Task: estimate the r²SCAN result for the (110) surface of LaAl in Cmcm (ending in Al over La).
Answer: workfunction 3.4 eV

Task: estimate the r2SCAN with HSE06 band edges result for interstitial O in GaVO4 in C2/m.
Answer: free-to-bound emission linewidth at 300 K (electron capture in charge state +1) 0.77 eV

Q: What does r2SCAN+rVV10 give for C8H16FeN4Na2O4S2(100) surface in No. 14 (outermost layer H0.5O0.5 (out of HON), subsurface 0.5 H (out of 2 H), half a plane of Na, 1.5 H (out of 2 H), H0.5O0.5N (out of HON) and H)?
A: The energy of filled surface states above the top of the valence band is 0.28 eV and the isotropic part of the surface stress tensor (positive for tension) is 0.3 N/m.

Q: What does r²SCAN give for Y2Pd(010) surface in No. 62 (outermost layer Y2Pd, subsurface Y2Pd)?
A: The specific surface energy is 1.1 J/m^2.

Q: What does r2SCAN+rVV10 give for anti-K2NiF4-type Sr4P2O(110) surface (outermost layer half a plane of Sr, subsurface Sr2P2O)?
A: The empty surface state depth below EC is 0.33 eV and the isotropic part of the surface stress tensor (positive for tension) is 0.5 N/m.

Q: What does r²SCAN give for a self-localized electron in beta-Li3TaO4?
A: The EST is 1.01 eV, the depth of the level below the bottom of the conduction band is 2.45 eV and the lattice distortion energy is 1.44 eV.

Q: What does r²SCAN give for the (110) surface of TaW in Fd-3m (ending in TaW over TaW)?
A: The workfunction is 4.8 eV.

Q: What does r²SCAN give for Magnéli phase V9O17(001) surface (outermost layer O, subsurface V2O, O and O)?
A: The isotropic part of the surface stress tensor (positive for tension) is 1.3 N/m.